We ran r2SCAN+rVV10 with HSE06 band edges on cubic RuAl(110) on an orthorhombic V2MoO8(010) substrate (remark: this method failed a lab check: a barrier's change between two metals on one substrate) and found that its electron barrier height is -0.12 eV and its hole barrier height is 2.06 eV.
When BP(110) contacted by Pd2Si is calculated with r2SCAN with HSE06 band edges (remark: this method failed a lab check: a barrier's change between two contacts on one III–V crystal; this method failed a lab check: a barrier's change between two nitrides or other such compounds on Si or Ge), the electron barrier height is 1.27 eV and the hole barrier height is 0.67 eV.
When the B2 NdHg(110)/α-BaCu2Se2(001) interface is calculated with r2SCAN+rVV10 (remark: this method failed a lab check: work of separation), the work of separation W_sep is 2.20 J/m2.
We ran r2SCAN+rVV10 with HSE06 band edges on rhombohedral BiAlO3(11-20) on spinel MgSc2S4(110) and found that its valence-band offset (BiAlO3 minus MgSc2S4) is -0.76 eV.